First-principles data

With PET-MAD-S 1.6 (machine-learned potential), we obtain for Ti2HfCN2 (Imm2) a bulk modulus of 244 GPa. With PET-OMat-S (machine-learned potential), we obtain for Na3Li3ZnGa2 (Cm) (remark: doubtful) a bulk modulus of 19 GPa. Calculations on ZnGeN2 (R3m) with PET-OMat-S+D3(BJ) (machine-learned potential) yield a bulk modulus of 149 GPa. Calculations on Ga6P3Sb2As (C2) with r2SCAN yield a bulk modulus of 71 GPa. With PBEsol, we obtain for Th4As3P (Im-3m) a bulk modulus of 108 GPa. Calculations on B8AsP3Sb4 (I-4m2) with MACE-MPA-0 (machine-learned potential) yield a bulk modulus of 132 GPa. With PBEsol, we obtain for RuNiAl2 (P4/mmm) a bulk modulus of 192 GPa. Calculations on Sc6InGaAl4N12 (P-1) with PET-OMat-S (machine-learned potential) yield a bulk modulus of 204 GPa. Calculations on zinc-blende GeC (F-43m) with GFN1-xTB (tight binding) yield a bulk modulus of 159 GPa. Calculations on La2Ni8AlGa (P-6m2) with PET-OMat-S (machine-learned potential) yield a bulk modulus of 125 GPa. Calculations on BaSrSbVO6 (Pm) with PET-OMat-S (machine-learned potential) (remark: doubtful: it relaxed to a cell whose proportions differ from the given one's by over 8%) yield a bulk modulus of 71 GPa. With PBEsol, we obtain for Li2VAlO4 (Pmmn) a bulk modulus of 121 GPa. Calculations on CdAl2HfO6 (P-3m1) with MACE-MPA-0 (machine-learned potential) yield a bulk modulus of 163 GPa. Calculations on ScInN2 (R-3m) with PBE yield a bulk modulus of 179 GPa. Calculations on Co4CuAg3 (P-6m2) with EAM (force field) yield a bulk modulus of 141 GPa. Calculations on Sc3Ga2N5 (Immm) with r2SCAN yield a bulk modulus of 220 GPa. Calculations on CoCuSi4 (R-3m) with PET-OMat-S (machine-learned potential) yield a bulk modulus of 132 GPa. With PBE, we obtain for MoWSi4 (Cmmm) a bulk modulus of 212 GPa. Calculations on Co3RuSi8 (Pm-3m) with PBEsol yield a bulk modulus of 193 GPa. With PET-OMat-S (machine-learned potential), we obtain for Ti5NbC3N3 (Cm) a bulk modulus of 257 GPa. With SevenNet-0 (machine-learned potential), we obtain for Cu3ZrZn2 (P-3m1) a bulk modulus of 122 GPa. With PET-MAD-S 1.6 (machine-learned potential), we obtain for Cd2Hg2MgZn3Se8 (Cm) a bulk modulus of 52 GPa. Calculations on Sn2GeSeTe2 (P3m1) with PBEsol yield a bulk modulus of 44 GPa. With MACE-MPA-0 (machine-learned potential), we obtain for LaBiPb2 (P4/mmm) a bulk modulus of 50 GPa. Calculations on MgCd5S3Te3 (Pm) with MACE-MPA-0 (machine-learned potential) yield a bulk modulus of 41 GPa. Calculations on Ge3Sn3N8 (R-3m) with PET-OMAD-S (machine-learned potential) yield a bulk modulus of 201 GPa. With PET-MAD-S 1.6 (machine-learned potential), we obtain for ZnSiN2 (P3m1) a bulk modulus of 185 GPa. Calculations on CdZn5Se5Te (Cm) with PBEsol yield a bulk modulus of 59 GPa. With EAM (force field), we obtain for PdNiAg2 (Pmmm) a bulk modulus of 143 GPa. With LDA, we obtain for GaAlNP (P3m1) a bulk modulus of 125 GPa. Calculations on ScIn3O6 (R32) with MACE-MPA-0 (machine-learned potential) yield a bulk modulus of 157 GPa. With PBEsol, we obtain for AuCuSn2 (P-3m1) a bulk modulus of 94 GPa.